DFT results

a-InGaZnO₄ (cooled at 3 K/ps) with interstitial H, E_F at the CBM, referenced to ½H₂ / HSE06 (remark: a learned potential made the glass; not checked against measurements) / standard deviation over samples of the formation energy at the most stable site (charge +1): 0.15 eV / standard deviation over samples of the formation energy at the most stable site (charge -1, counting only the hydride at -1): 0.13 eV
an O vacancy in amorphous Ga-Zn oxide (Ga:Zn = 1:5), Fermi level at the conduction band minimum, against ½O2 / DD-PBE0 (remark: a learned potential made the glass; not checked against measurements) / standard deviation over samples of the formation energy at the most stable site (charge +2): 0.27 eV / standard deviation over samples of the formation energy at the most stable site (charge 0): 0.21 eV
oxygen vacancy in amorphous indium–gallium–zinc oxide (In:Ga:Zn atomic ratio 1:4:1), E_F at the CBM, referenced to ½O₂ / r2SCAN (remark: a learned potential made the glass; not checked against measurements) / standard deviation over samples of the formation energy at the most stable site (charge +2): 0.29 eV / standard deviation over samples of the formation energy at the most stable site (charge 0): 0.23 eV
a-Ga₂O₃ with interstitial H, E_F at the CBM, referenced to ½H₂ / HSE06 (remark: a learned potential made the glass; not checked against measurements) / standard deviation over samples of the formation energy at the most stable site (charge +1): 0.17 eV / standard deviation over samples of the formation energy at the most stable site (charge -1, counting only the hydride at -1): 0.25 eV
H_i in a-In-Ga-O (In:Ga = 1:5), E_F at the CBM, referenced to ½H₂ / HSE06 (relaxed in HSE06) (remark: a learned potential made the glass; not checked against measurements) / standard deviation over samples of the formation energy at the most stable site (charge +1): 0.20 eV / standard deviation over samples of the formation energy at the most stable site (charge -1, counting only the hydride at -1): 0.22 eV
H at an interstitial site in amorphous In-Ga-Zn oxide (In:Ga:Zn = 2:1:3 at. ratio), E_F at the CBM, referenced to ½H₂ / DD-PBE0 (remark: a learned potential made the glass; not checked against measurements) / standard deviation over samples of the formation energy at the most stable site (charge +1): 0.16 eV / standard deviation over samples of the formation energy at the most stable site (charge -1, counting only the hydride at -1): 0.14 eV
interstitial H in amorphous In-Ga-Zn oxide (In:Ga:Zn = 2:1:1), Fermi level at the conduction band minimum, against ½H2 / r2SCAN (remark: a learned potential made the glass; not checked against measurements) / standard deviation over samples of the formation energy at the most stable site (charge +1): 0.14 eV / standard deviation over samples of the formation energy at the most stable site (charge -1, counting only the hydride at -1): 0.16 eV
interstitial H in amorphous Ga-Zn oxide (Ga:Zn = 1:1), Fermi level at the conduction band minimum, against ½H2 / r2SCAN (remark: a learned potential made the glass; not checked against measurements) / standard deviation over samples of the formation energy at the most stable site (charge +1): 0.06 eV / standard deviation over samples of the formation energy at the most stable site (charge -1, counting only the hydride at -1): 0.28 eV
oxygen vacancy in amorphous indium–gallium–zinc oxide (In:Ga:Zn atomic ratio 1:3:6), E_F at the CBM, referenced to ½O₂ / r2SCAN (remark: a learned potential made the glass; not checked against measurements) / standard deviation over samples of the formation energy at the most stable site (charge +2): 0.25 eV / standard deviation over samples of the formation energy at the most stable site (charge 0): 0.13 eV
interstitial H in amorphous In-Ga oxide (In:Ga = 2:1), Fermi level at the conduction band minimum, against ½H2 / HSE06 (remark: a learned potential made the glass; not checked against measurements) / standard deviation over samples of the formation energy at the most stable site (charge +1): 0.13 eV / standard deviation over samples of the formation energy at the most stable site (charge -1, counting only the hydride at -1): 0.21 eV
O vacancy in amorphous In–Ga–O with a cation ratio In:Ga of 1:1, E_F at the CBM, referenced to ½O₂ / HSE06 (remark: a learned potential made the glass; not checked against measurements) / standard deviation over samples of the formation energy at the most stable site (charge +2): 0.20 eV / standard deviation over samples of the formation energy at the most stable site (charge 0): 0.21 eV
interstitial H in amorphous Ga-Zn oxide (Ga:Zn = 2:1), Fermi level at the conduction band minimum, against ½H2 / HSE06 (remark: a learned potential made the glass; not checked against measurements) / standard deviation over samples of the formation energy at the most stable site (charge +1): 0.16 eV / standard deviation over samples of the formation energy at the most stable site (charge -1, counting only the hydride at -1): 0.33 eV
H_i in a-Ga-Zn-O (Ga:Zn = 5:1), E_F at the CBM, referenced to ½H₂ / HISS (remark: a learned potential made the glass; not checked against measurements) / standard deviation over samples of the formation energy at the most stable site (charge +1): 0.29 eV / standard deviation over samples of the formation energy at the most stable site (charge -1, counting only the hydride at -1): 0.21 eV
H_i in a-In-Zn-O (In:Zn = 5:1), E_F at the CBM, referenced to ½H₂ / HISS (remark: a learned potential made the glass; not checked against measurements) / standard deviation over samples of the formation energy at the most stable site (charge +1): 0.06 eV / standard deviation over samples of the formation energy at the most stable site (charge -1, counting only the hydride at -1): 0.10 eV
O vacancy in amorphous Ga–Zn–O with a cation ratio Ga:Zn of 1:2, E_F at the CBM, referenced to ½O₂ / r2SCAN (remark: a learned potential made the glass; not checked against measurements) / standard deviation over samples of the formation energy at the most stable site (charge +2): 0.26 eV / standard deviation over samples of the formation energy at the most stable site (charge 0): 0.11 eV
an O vacancy in amorphous In-Ga oxide (In:Ga = 1:2), Fermi level at the conduction band minimum, against ½O2 / DD-PBE0 (remark: a learned potential made the glass; not checked against measurements) / standard deviation over samples of the formation energy at the most stable site (charge +2): 0.26 eV / standard deviation over samples of the formation energy at the most stable site (charge 0): 0.18 eV
oxygen vacancy in amorphous indium–gallium–zinc oxide (In:Ga:Zn atomic ratio 1:2:1), E_F at the CBM, referenced to ½O₂ / DD-PBE0 (remark: a learned potential made the glass; not checked against measurements) / standard deviation over samples of the formation energy at the most stable site (charge +2): 0.29 eV / standard deviation over samples of the formation energy at the most stable site (charge 0): 0.14 eV
an O vacancy in amorphous In-Ga-Zn oxide (In:Ga:Zn = 5:1:3), Fermi level at the conduction band minimum, against ½O2 / DD-PBE0 (remark: a learned potential made the glass; not checked against measurements) / standard deviation over samples of the formation energy at the most stable site (charge +2): 0.12 eV / standard deviation over samples of the formation energy at the most stable site (charge 0): 0.19 eV
H at an interstitial site in amorphous In-Ga-Zn oxide (In:Ga:Zn = 1:3:2 at. ratio), E_F at the CBM, referenced to ½H₂ / r2SCAN (remark: a learned potential made the glass; not checked against measurements) / standard deviation over samples of the formation energy at the most stable site (charge +1): 0.17 eV / standard deviation over samples of the formation energy at the most stable site (charge -1, counting only the hydride at -1): 0.11 eV
oxygen vacancy in amorphous indium–gallium–zinc oxide (In:Ga:Zn atomic ratio 4:2:3), E_F at the CBM, referenced to ½O₂ / HSE06 (relaxed in HSE06) (remark: a learned potential made the glass; not checked against measurements) / standard deviation over samples of the formation energy at the most stable site (charge +2): 0.12 eV / standard deviation over samples of the formation energy at the most stable site (charge 0): 0.24 eV
H at an interstitial site in amorphous In-Ga-Zn oxide (In:Ga:Zn = 2:3:1 at. ratio), E_F at the CBM, referenced to ½H₂ / HISS (remark: a learned potential made the glass; not checked against measurements) / standard deviation over samples of the formation energy at the most stable site (charge +1): 0.18 eV / standard deviation over samples of the formation energy at the most stable site (charge -1, counting only the hydride at -1): 0.25 eV
H at an interstitial site in amorphous In-Ga-Zn oxide (In:Ga:Zn = 1:1:2 at. ratio), E_F at the CBM, referenced to ½H₂ / HSE06 (remark: a learned potential made the glass; not checked against measurements) / standard deviation over samples of the formation energy at the most stable site (charge +1): 0.15 eV / standard deviation over samples of the formation energy at the most stable site (charge -1, counting only the hydride at -1): 0.21 eV
H at an interstitial site in amorphous In-Ga-Zn oxide (In:Ga:Zn = 5:1:6 at. ratio), E_F at the CBM, referenced to ½H₂ / DD-PBE0 (remark: a learned potential made the glass; not checked against measurements) / standard deviation over samples of the formation energy at the most stable site (charge +1): 0.15 eV / standard deviation over samples of the formation energy at the most stable site (charge -1, counting only the hydride at -1): 0.19 eV
oxygen vacancy in amorphous indium–gallium–zinc oxide (In:Ga:Zn atomic ratio 4:1:1), E_F at the CBM, referenced to ½O₂ / HSE06 (relaxed in HSE06) (remark: a learned potential made the glass; not checked against measurements) / standard deviation over samples of the formation energy at the most stable site (charge +2): 0.33 eV / standard deviation over samples of the formation energy at the most stable site (charge 0): 0.16 eV